{"compound": "sodium aluminum silicide (NaAlSi)", "space_group": "#129", "method": "LDA", "formation energy [eV per atom]": -0.11}
{"compound": "potassium tin oxide (K₂Sn₂O₃)", "space_group": "#166", "method": "LDA", "formation energy [eV per atom]": -1.70}